the gas-phase dissociative ionization e⁻ + ZrCl2I → ZrClI⁺ + Cl + 2 e⁻ by ωB97M-V//ωB97X-D3(BJ) (remark: not checked against measurements) => thermochemical threshold energy at 0 K 12.35 eV
gas-phase ion-pair formation e⁻ + HfF2(NMe2) → HfF(NMe2)⁺ + F⁻ + e⁻ by ωB97M-V//ωB97X-D3(BJ) (remark: not checked against measurements) => thermochemical threshold energy at 0 K 9.94 eV
electron-impact ion-pair formation from gas-phase Mg(OH)2 yielding Mg(OH)⁺ and OH⁻ by PBE0-D3(BJ)//ωB97X-D3(BJ) (remark: not checked against measurements) => thermochemical threshold energy at 0 K 10.38 eV
the gas-phase ion-pair formation e⁻ + ScCl2(NHMe) → ScCl(NHMe)⁺ + Cl⁻ + e⁻ by PBE0-D3(BJ)//ωB97X-D3(BJ) (remark: not checked against measurements) => thermochemical threshold energy at 0 K 7.96 eV
e + LaOF → F + LaO+ + 2e (dissociative ionization, gas phase) by B2GP-PLYP-D3(BJ)//ωB97X-D3(BJ) (remark: not checked against measurements) => thermochemical threshold energy at 0 K 11.33 eV
gas-phase dissociative electron attachment e⁻ + AlMe2(OSiH3) → AlMe(OSiH3) + CH3⁻ by CCSD(T)//ωB97X-D3(BJ) (remark: not checked against measurements) => thermochemical threshold energy at 0 K 3.48 eV
gas-phase dissociative ionization e⁻ + PH2(NEt2) → PH(NEt2)⁺ + H + 2 e⁻ by r2SCAN-D4//ωB97X-D3(BJ) (remark: not checked against measurements) => thermochemical threshold energy at 0 K 9.53 eV
gas-phase dissociative electron attachment e⁻ + Si(vinyl) → Si + C2H3⁻ by B2GP-PLYP-D3(BJ)//ωB97X-D3(BJ) (remark: not checked against measurements) => thermochemical threshold energy at 0 K 2.81 eV
gas-phase dissociative ionization e⁻ + Hf(OMe)4(PH3) → Hf(OMe)3(PH3) + OCH3⁺ (rearranged) + 2 e⁻ by ωB97M-V//ωB97X-D3(BJ) (remark: not checked against measurements) => thermochemical threshold energy at 0 K 12.22 eV
gas-phase dissociative ionization e⁻ + ZrF4(NCMe) → ZrF4⁺ + MeCN + 2 e⁻, NCMe: acetonitrile by r2SCAN-D4//ωB97X-D3(BJ) (remark: not checked against measurements) => thermochemical threshold energy at 0 K 14.21 eV
gas-phase dissociative electron attachment e⁻ + Si(allyl)Me3 → Si(allyl)Me2⁻ (rearranged) + CH3 by B2GP-PLYP-D3(BJ)//ωB97X-D3(BJ) (remark: not checked against measurements) => thermochemical threshold energy at 0 K 2.86 eV
gas-phase dissociative attachment (e + PH(OH) → OH + PH⁻) by B2GP-PLYP-D3(BJ)//ωB97X-D3(BJ) (remark: not checked against measurements) => thermochemical threshold energy at 0 K 2.84 eV
the gas-phase dissociative ionization e⁻ + OsCl4 → OsCl3⁺ + Cl + 2 e⁻ by B2GP-PLYP-D3(BJ)//ωB97X-D3(BJ) (remark: not checked against measurements; a ground state's spin is unsure) => thermochemical threshold energy at 0 K 11.44 eV
electron-impact ion-pair formation from gas-phase RuF(OH) yielding RuF⁺ and OH⁻ by PBE0-D3(BJ)//ωB97X-D3(BJ) (remark: not checked against measurements) => thermochemical threshold energy at 0 K 10.70 eV
the gas-phase dissociative ionization e⁻ + AuMe(C2H4) → Au(C2H4)⁺ + CH3 + 2 e⁻ by CCSD(T)//ωB97X-D3(BJ) (remark: not checked against measurements) => thermochemical threshold energy at 0 K 10.11 eV
gas-phase dissociative ionization e⁻ + BMe2F → BMeF⁺ + CH3 + 2 e⁻ by r2SCAN-D4//ωB97X-D3(BJ) (remark: not checked against measurements) => thermochemical threshold energy at 0 K 11.23 eV
gas-phase dissociative electron attachment e⁻ + Sb(SiMe3)2 → Sb(SiMe3)⁻ + SiMe3 by PBE0-D3(BJ)//ωB97X-D3(BJ) (remark: not checked against measurements) => thermochemical threshold energy at 0 K 1.07 eV
electron-impact ion-pair formation from gas-phase Mg(NH2)2 yielding Mg(NH2)⁺ and NH2⁻ by PBE0-D3(BJ)//ωB97X-D3(BJ) (remark: not checked against measurements) => thermochemical threshold energy at 0 K 10.05 eV
gas-phase dissociative attachment (e + HfCl(OH)3 → OH + HfCl(OH)2⁻) by PBE0-D3(BJ)//ωB97X-D3(BJ) (remark: not checked against measurements) => thermochemical threshold energy at 0 K 4.83 eV
gas-phase dissociative ionization e⁻ + HfCp2H2 → HfCpH2⁺ + Cp + 2 e⁻ by B2GP-PLYP-D3(BJ)//ωB97X-D3(BJ) (remark: not checked against measurements) => thermochemical threshold energy at 0 K 11.41 eV
e + WS2 → S + WS+ + 2e (dissociative ionization, gas phase) by CCSD(T)//ωB97X-D3(BJ) (remark: not checked against measurements; a ground state's spin is unsure) => thermochemical threshold energy at 0 K 12.60 eV
e + POBr2 → Br + POBr+ + 2e (dissociative ionization, gas phase) by PBE0-D3(BJ)//ωB97X-D3(BJ) (remark: not checked against measurements) => thermochemical threshold energy at 0 K 11.89 eV
electron-impact ion-pair formation from gas-phase IrO2I2 giving IrO2I⁺ and I⁻ by r2SCAN-D4//ωB97X-D3(BJ) (remark: not checked against measurements) => thermochemical threshold energy at 0 K 7.28 eV
gas-phase dissociative electron attachment e⁻ + InCl3(PMe3) → InCl3⁻ + PMe3 by ωB97M-V//ωB97X-D3(BJ) (remark: not checked against measurements) => thermochemical threshold energy at 0 K -0.95 eV
gas-phase dissociative ionization e⁻ + CH2tBu → tBu + CH2⁺ + 2 e⁻, parent molecule: neopentyl radical by CCSD(T)//ωB97X-D3(BJ) (remark: not checked against measurements) => thermochemical threshold energy at 0 K 14.40 eV
gas-phase ion-pair formation e⁻ + BH2(SMe) → BH(SMe)⁺ + H⁻ + e⁻ by CCSD(T)//ωB97X-D3(BJ) (remark: not checked against measurements) => thermochemical threshold energy at 0 K 10.80 eV
the gas-phase dissociative ionization e⁻ + RuCpCl → RuCp⁺ + Cl + 2 e⁻ by CCSD(T)//ωB97X-D3(BJ) (remark: not checked against measurements; some of this molecule's thresholds have a large triples correction) => thermochemical threshold energy at 0 K 10.72 eV
gas-phase dissociative electron attachment e⁻ + Hhfac → hfac + H⁻, parent molecule: hexafluoroacetylacetone (enol), hfac: the neutral radical of the hexafluoroacetylacetonato ligand by PBE0-D3(BJ)//ωB97X-D3(BJ) (remark: not checked against measurements) => thermochemical threshold energy at 0 K 3.56 eV
gas-phase ion-pair formation e⁻ + SnH3(OiPr) → SnH3⁻ + OiPr⁺ (rearranged) + e⁻ by r2SCAN-D4//ωB97X-D3(BJ) (remark: not checked against measurements) => thermochemical threshold energy at 0 K 6.94 eV
gas-phase ion-pair production with cation rearrangement (e⁻ + ZnCl(OSiH3) → ZnCl⁻ + SiH3O⁺ + e⁻) by r2SCAN-D4//ωB97X-D3(BJ) (remark: not checked against measurements) => thermochemical threshold energy at 0 K 8.52 eV
the gas-phase dissociative electron attachment e⁻ + SnMe(NH2)2 → Sn(NH2)2⁻ + CH3 by r2SCAN-D4//ωB97X-D3(BJ) (remark: not checked against measurements) => thermochemical threshold energy at 0 K 0.63 eV
the gas-phase dissociative ionization e⁻ + AlH(NH2)2 → AlH(NH2)⁺ + NH2 + 2 e⁻ by CCSD(T)//ωB97X-D3(BJ) (remark: not checked against measurements) => thermochemical threshold energy at 0 K 11.47 eV